Calculated properties

ordered Ba₀.₂₅Sr₁.₇₅TiTcO₆ in P4/mmm, tetragonal by Slack's formula on r2SCAN's elastic constants => Slack-model lattice thermal conductivity κL at 300 K 8.3 W/m-K
m-Nb₁₂O₂₉ by r2SCAN meta-GGA => bulk modulus K 169 GPa
Zn3Fe4S9 in P1 by r2SCAN meta-GGA => magnetization M 0.00 μ_B/atom
FeCrO₃ in R3c, rhombohedral by r2SCAN+U => bulk modulus K 224 GPa